First-principles data

Within CHGNet 0.3.0 (machine-learned potential), rhombohedral AlAsBN (space group R3m, #160) (ε_biax = -2.25% in the (0001) plane, all other strains zero) is found to have an energy relative to the unstrained cell of 8.650 meV/atom and a mean in-plane stress, positive in tension of -5.014 GPa.

Within r2SCAN+rVV10, CdI2-type HfSe2 (ε_biax = +1% in the (0001) plane) is found to have a lowest optical phonon at the zone centre (negative if imaginary) of 104.2 cm⁻¹.

Within GGA-PBE, rhombohedral C2HfN3Zr4 (space group R-3m, #166) (uniaxial [0001] strain of +1.2%) is found to have a theoretical band gap of 0.00 eV.

Cd2SSe (space group P3m1) was studied in optB88-vdW, where its theoretical smallest direct gap equals 0.518 eV.

Within GGA-PBE, cubic Ca2HfO6Sn (space group Fm-3m, #225) (under 4.5 GPa) (remark: doubtful) is found to have a hole mass (harmonic mean over directions) of 1.216 m_e.

Within GGA-PBEsol, hexagonal LuMg6Sc (space group P-6m2, #187) is found to have a lattice constant a of 6.456 Å, a lattice constant c of 5.087 Å, a density of 3.308 g/cm³, a mean distance to the nearest neighbour of 3.151 Å, a shortest distance from Mg to its first shell of neighbours of 3.149 Å and a longest distance from Mg to its first shell of neighbours of 3.260 Å.

rhombohedral As2FeGaO6 (space group R3, #146) was studied in PBE+U, where its hole mass (harmonic mean over directions) equals 1.522 m_e and its largest spin moment on one atom equals 4.163 μB.

Within HSE06@PBE, tetragonal GaH4Rb (space group I-4m2, #119) (applied [001]–[110] shear of +3%) is found to have a theoretical smallest direct gap of 4.938 eV.

tetragonal GeN2Sn (space group I-42d, #122) was studied in LAK, where its theoretical smallest direct gap equals 0.927 eV.

trigonal AsHg2I (space group P3m1, #156) was studied in LDA, where its density of states within about 0.2 eV of the Fermi level equals 0.316 states/eV per atom and its mean Fermi velocity equals 6.562 10⁵ m/s.

Within HSE, zinc-blende GaP (space group F-43m, #216) is found to have a theoretical smallest direct gap of 3.151 eV. Experiment gives it a smallest direct gap of 2.74 eV.

hcp Os was studied in MS2, where its density of states within about 0.2 eV of the Fermi level equals 0.562 states/eV per atom and its mean Fermi velocity equals 8.062 10⁵ m/s.

trigonal Se4SnTa (space group P-3m1, #164) was studied in PBE+D3(BJ), where its volume equals 23.3 Å³ per atom.

monoclinic Co2Ni2Sr3Zr3 (space group Cm, #8) (ε_biax = +0.5% in the (100) plane) was studied in PET-OMat-S (machine-learned potential), where its energy relative to the unstrained cell equals 0.278 meV/atom and its mean in-plane stress, positive in tension equals 0.361 GPa.

YHf2Zr (space group Pmm2) was studied in WC, where its density of states within about 0.2 eV of the Fermi level equals 0.814 states/eV per atom and its mean Fermi velocity equals 2.819 10⁵ m/s.

Within LDA, HfVO4 (space group I-4m2) (started as I-4m2) is found to have a net moment of 0.16 μB per atom.

wolframite InTaO4 (space group P2/c) was studied in r²SCAN, where its mean electron mass equals 1.05 electron masses.

monoclinic GeO4Si (space group C2, #5) (ε_biax = -2% in the (001) plane) was studied in LDA, where its volume equals 13.8 Å³ per atom.

Within rSCAN, alpha-quartz GeO2 (space group P3121) (remark: doubtful: it includes the strain energy of another functional's geometry) is found to have an energy of formation of -1.76 eV per atom. As measured, it has a formation enthalpy of -132.58 kcal/mol (hexagonal, 298 K, fluorine bomb calorimetry).

orthorhombic N2O3Zr3 (space group Cmcm, #63) (ε_biax = +2.4% in the (001) plane) was studied in GGA-PBE, where its mean electron mass equals 1.01 electron masses.

Within r²SCAN, rhombohedral AlGaSe3 (space group R-3, #148) is found to have a theoretical smallest direct gap of 0.475 eV.

Fe4C (space group Pm-3m) (on the lattice of Fe4N) was studied in GGA-PBEsol, where its mean distance to the nearest neighbour equals 2.003 Å and its mean distance from the C site to its 6 nearest neighbours equals 1.850 Å.

Within PBE+U, tetragonal Gd2Ge3N4O3 (space group P-421m, #113) is found to have a theoretical gap between filled and empty bands at the mesh's k-points, which can be wider than the band gap (0 if under 0.1 eV) of 2.30 eV.

Within GGA-PBEsol, a 2D slab of HfSe2Te2Ti (uniaxial strain of +1% parallel to the shortest primitive vector) (remark: doubtful) is found to have a density of states within about 0.2 eV of the Fermi level of 0.281 states/eV per atom.